1. ordered Ge₀.₂₅Si₀.₇₅ (space group P4̄m2): GGA-PBEsol shear modulus (Hill average) 59.32 GPa, Young's modulus (Hill average) 145.2 GPa, elastic constant C11 174.9 GPa, elastic constant C12 30.74 GPa, elastic constant C13 57.62 GPa
2. CuCo (space group P6̄m2): MEAM (force field) shear modulus (Hill average) 63.60 GPa, Young's modulus (Hill average) 172.3 GPa, elastic constant C11 297.4 GPa, elastic constant C12 152.3 GPa, elastic constant C13 146.6 GPa, elastic constant C33 287.8 GPa
3. Y2SbBi (space group R-3m): PET-OMat-S (machine-learned potential) shear modulus (Hill average) 28.47 GPa, Young's modulus (Hill average) 72.38 GPa, elastic constant C11 88.63 GPa, elastic constant C12 28.66 GPa, elastic constant C13 40.82 GPa, elastic constant C33 76.45 GPa
4. ordered AlP₀.₅As₀.₅ (space group R3m): MACE-MPA-0+D3(BJ) (machine-learned potential) shear modulus (Hill average) 38.14 GPa, Young's modulus (Hill average) 101.1 GPa, elastic constant C11 156.3 GPa, elastic constant C12 69.63 GPa, elastic constant C13 61.28 GPa, elastic constant C33 168.4 GPa
5. Bi2RuAlO6 (space group R-3): MACE-MPA-0 (machine-learned potential) shear modulus (Hill average) 46.96 GPa, Young's modulus (Hill average) 123.8 GPa, Poisson's ratio (Hill average) 0.318, longitudinal speed of sound in a polycrystal 4.463 km/s, transverse speed of sound in a polycrystal 2.305 km/s, elastic Debye temperature 335.0 K
6. Ni₃Co₃Fe₂ (space group P4̄m2): MEAM (force field) shear modulus (Hill average) 84.12 GPa, Young's modulus (Hill average) 221.4 GPa, elastic constant C11 280.1 GPa, elastic constant C12 163.7 GPa, elastic constant C13 158.9 GPa, elastic constant C33 278.9 GPa
7. Ba2FeNbO6 (space group Amm2): CHGNet 0.3.0 (machine-learned potential) shear modulus (Hill average) 55.29 GPa, Young's modulus (Hill average) 143.5 GPa, Poisson's ratio (Hill average) 0.298, longitudinal speed of sound in a polycrystal 5.592 km/s, transverse speed of sound in a polycrystal 3.002 km/s, elastic Debye temperature 413.5 K
8. Ti₂ZrHfSi₄ (space group Pmmm): PET-OMAD-S (machine-learned potential) shear modulus (Hill average) 42.65 GPa, Young's modulus (Hill average) 114.9 GPa, Poisson's ratio (Hill average) 0.347, longitudinal speed of sound in a polycrystal 5.372 km/s, transverse speed of sound in a polycrystal 2.600 km/s, elastic Debye temperature 347.3 K
9. Co₂Mo (space group P6₃/mmc): PET-OMat-S (machine-learned potential) shear modulus (Hill average) 108.5 GPa, Young's modulus (Hill average) 275.3 GPa, elastic constant C11 359.6 GPa, elastic constant C12 117.6 GPa, elastic constant C13 123.3 GPa, elastic constant C33 334.4 GPa
10. TaPb₂LuO₆ (space group R3): MACE-MPA-0 (machine-learned potential) shear modulus (Hill average) 36.01 GPa, Young's modulus (Hill average) 97.45 GPa, elastic constant C11 186.6 GPa, elastic constant C12 115.5 GPa, elastic constant C13 79.33 GPa, elastic constant C33 120.5 GPa
11. MgHgS2 (space group P4/mmm): PET-MAD-S 1.6 (machine-learned potential) shear modulus (Hill average) 33.02 GPa, Young's modulus (Hill average) 86.36 GPa, elastic constant C11 126.7 GPa, elastic constant C12 48.31 GPa, elastic constant C13 53.08 GPa, elastic constant C33 111.0 GPa
12. Na₆SiTe (space group P6̄m2): PET-OMat-S (machine-learned potential) shear modulus (Hill average) 7.12 GPa, Young's modulus (Hill average) 18.67 GPa, elastic constant C11 28.81 GPa, elastic constant C12 17.92 GPa, elastic constant C13 5.56 GPa, elastic constant C33 33.36 GPa
13. Ta3TiB4 (space group Pm-3m): PET-OMat-S (machine-learned potential) shear modulus (Hill average) 126.1 GPa, Young's modulus (Hill average) 319.0 GPa, elastic constant C11 496.2 GPa, elastic constant C12 91.77 GPa, elastic constant C44 90.99 GPa, Poisson's ratio (Hill average) 0.265
14. SrRbBr₂I (space group P4/mmm): PBE+D3(BJ) shear modulus (Hill average) 8.00 GPa, Young's modulus (Hill average) 20.82 GPa, elastic constant C11 45.13 GPa, elastic constant C12 5.36 GPa, elastic constant C13 4.37 GPa
15. CSiO₄ (space group F4̄3m): DFT-LDA shear modulus (Hill average) 67.48 GPa, Young's modulus (Hill average) 180.7 GPa, elastic constant C11 239.7 GPa, elastic constant C12 161.1 GPa, elastic constant C44 96.92 GPa
16. InY₂N₃ (space group I4/mmm): PET-OMat-S (machine-learned potential) shear modulus (Hill average) 98.12 GPa, Young's modulus (Hill average) 240.8 GPa, elastic constant C11 282.8 GPa, elastic constant C12 53.06 GPa, elastic constant C13 96.23 GPa, elastic constant C33 268.5 GPa
17. SnLi₂N₂ (space group P3̄m1): GGA-PBE shear modulus (Hill average) 85.41 GPa, Young's modulus (Hill average) 204.8 GPa, elastic constant C11 264.1 GPa, elastic constant C12 74.40 GPa, elastic constant C13 46.62 GPa
18. AlIn₇As₆Sb₂ (space group Pm): PET-OMat-S (machine-learned potential) shear modulus (Hill average) 24.04 GPa, Young's modulus (Hill average) 61.42 GPa, Poisson's ratio (Hill average) 0.278, Vickers hardness (empirical estimate) 3.630 GPa, longitudinal speed of sound in a polycrystal 3.879 km/s, transverse speed of sound in a polycrystal 2.152 km/s
19. ZnNiTi₂ (space group P4/mmm): MACE-MPA-0 (machine-learned potential) shear modulus (Hill average) 33.12 GPa, Young's modulus (Hill average) 91.30 GPa, elastic constant C11 148.6 GPa, elastic constant C12 118.9 GPa, elastic constant C13 111.6 GPa, elastic constant C33 143.4 GPa
20. Pd₄SrBaP₄ (space group C2/m): PET-OMAD-S (machine-learned potential) shear modulus (Hill average) 48.39 GPa, Young's modulus (Hill average) 126.4 GPa
21. PbRb₂Cl₆ (space group Fm3̄m): SevenNet-0 (machine-learned potential) shear modulus (Hill average) 2.61 GPa, Young's modulus (Hill average) 7.06 GPa, elastic constant C11 10.53 GPa, elastic constant C12 6.53 GPa, elastic constant C44 3.13 GPa, Poisson's ratio (Hill average) 0.350
22. PbAg₃P₇ (space group P2₁/m): PET-OMat-S (machine-learned potential) shear modulus (Hill average) 24.02 GPa, Young's modulus (Hill average) 60.47 GPa, Poisson's ratio (Hill average) 0.259, longitudinal speed of sound in a polycrystal 3.793 km/s, transverse speed of sound in a polycrystal 2.164 km/s, elastic Debye temperature 255.5 K
23. ordered Sc₀.₈Al₀.₂N (space group R3̄m): MACE-MPA-0+D3(BJ) (machine-learned potential) shear modulus (Hill average) 162.9 GPa, Young's modulus (Hill average) 393.5 GPa, elastic constant C11 450.7 GPa, elastic constant C12 125.2 GPa, elastic constant C13 96.74 GPa, elastic constant C33 479.0 GPa
24. GaYScN₃ (space group Cm): SevenNet-l3i5 (machine-learned potential) shear modulus (Hill average) 46.81 GPa, Young's modulus (Hill average) 124.6 GPa, Poisson's ratio (Hill average) 0.331, longitudinal speed of sound in a polycrystal 6.255 km/s, transverse speed of sound in a polycrystal 3.146 km/s, elastic Debye temperature 432.0 K
25. GaN: GFN1-xTB (tight binding) shear modulus (Hill average) 52.92 GPa, Young's modulus (Hill average) 134.4 GPa, elastic constant C11 175.6 GPa, elastic constant C12 64.42 GPa, elastic constant C13 49.41 GPa, elastic constant C33 201.2 GPa [observed: shear modulus = 120 GPa (isotropic average), Young's modulus = 294 GPa, C11 = 390 GPa (wurtzite, single crystal, bulk), C12 = 145 GPa (wurtzite, single crystal, bulk), C13 = 106 GPa (wurtzite), C33 = 398 GPa (wurtzite, single crystal, bulk)]
26. Cu₂SbBr (space group P3m1): PET-OMat-S (machine-learned potential) shear modulus (Hill average) 14.51 GPa, Young's modulus (Hill average) 39.36 GPa, elastic constant C11 49.49 GPa, elastic constant C12 29.12 GPa, elastic constant C13 45.03 GPa, elastic constant C33 133.7 GPa
27. CsCl-type CdAg: PET-OMat-S (machine-learned potential) shear modulus (Hill average) 16.35 GPa, Young's modulus (Hill average) 45.56 GPa, elastic constant C11 74.99 GPa, elastic constant C12 69.47 GPa, elastic constant C44 42.18 GPa, Poisson's ratio (Hill average) 0.394
28. AlGaInAs₃ (space group Imm2): PET-OMAD-S (machine-learned potential) shear modulus (Hill average) 30.48 GPa, Young's modulus (Hill average) 78.39 GPa
29. AlScAg₂O₄ (space group P3̄m1): GGA-PBE shear modulus (Hill average) 45.45 GPa, Young's modulus (Hill average) 122.5 GPa, elastic constant C11 213.2 GPa, elastic constant C12 75.42 GPa, elastic constant C13 71.55 GPa
30. Co₇Mo₃Ti₃ (space group R3m): MACE-MPA-0 (machine-learned potential) shear modulus (Hill average) 65.86 GPa, Young's modulus (Hill average) 176.7 GPa, elastic constant C11 299.6 GPa, elastic constant C12 153.7 GPa, elastic constant C13 127.3 GPa, elastic constant C33 264.1 GPa
31. Mo₃ZrN₄ (space group P2/m): PET-MAD-S 1.6 (machine-learned potential) shear modulus (Hill average) 172.1 GPa, Young's modulus (Hill average) 427.8 GPa, Poisson's ratio (Hill average) 0.243, longitudinal speed of sound in a polycrystal 7.702 km/s, transverse speed of sound in a polycrystal 4.486 km/s, elastic Debye temperature 675.2 K
32. Bi4S3Te3 (space group P2/m): MACE-MPA-0+D3(BJ) (machine-learned potential) shear modulus (Hill average) 16.72 GPa, Young's modulus (Hill average) 43.70 GPa